Calculated properties

Crystal; Symmetry; Method; E_f [eV/atom]
GaHf₂Ni₂Sb; No. 122; HSE; -0.78